| Crystal | System | Functional | Remark | Solute segregation energy, referenced to a substitutional site in bulk Rh (negative values favour segregation) [eV] |
|---|---|---|---|---|
| Rh (fcc) sigma-3 (112)[1-10] symmetric tilt grain boundary containing S | Rh substitutional site, 0.5 Å off the boundary plane, 1 solute/0.71 nm² | r2SCAN | this method missed its lab check | -0.80 |